At the HISS level, TiRhCoPb (space group F-43m) (remark: not the ground state) shows a calculated band gap of 0.00 eV.

At the r2SCAN0 level, Nb2Co2GaBi (space group I-42d) shows a calculated band gap of 2.10 eV.

According to BEEF-vdW, Mn₃Ni (space group P-4m2) has a calculated band gap of 0.00 eV.

At the PBEsol+D3(BJ) level, C₂H₆Hg (space group P2₁/c) (at 1.5 GPa) shows a calculated band gap of 3.85 eV.

At the LDA level, K6OSe2 (space group P-3m1) shows a calculated band gap of 1.43 eV.

At the GGA-PBEsol level, LaNiCu₂ (space group R3m) shows a calculated band gap of 0.00 eV.

At the HSE06+D3 level, C₁₆H₁₂N₈Se₂ (space group P-1) shows a calculated band gap of 2.84 eV.

According to r²SCAN, Ni₄Sn (space group R-3m) has a calculated band gap of 0.00 eV.

At the MS0 level, Ca₄H₆BrCl (space group C2/m) (+3% uniaxial strain along [010]) shows a calculated band gap of 2.54 eV.

According to HSE, Cd₄ZnSeTe₄ (space group I-4m2) has a calculated band gap of 1.59 eV.

At the M06-SX level, InGa₅Te₃Se₃ (space group Cm) (-0.5% biaxial strain in the (001) plane) shows a calculated band gap of 1.76 eV.

At the HSEsol level, SrAu₄Bi₄ (space group I4/m) shows a calculated band gap of 0.00 eV.

According to HSE, 4H-zinc(II) sulfide (space group P6₃mc) (+3.6% shear strain between [0001] and [1-100]) has a calculated band gap of 3.26 eV. As measured, unstrained ZnS (4H, P63mc) has a band gap of 3.85 eV.

At the HSE level, LaLuAl₂O₆ (space group P-3m1) shows a calculated band gap of 5.04 eV.

At the r²SCAN level, Hf2IrSi2 (space group P4/mbm) (+3% shear strain between [100] and [001]) shows a calculated band gap of 0.00 eV.

According to r²SCAN, UCo4In (space group F-43m) (remark: doubtful) has a calculated band gap of 0.00 eV.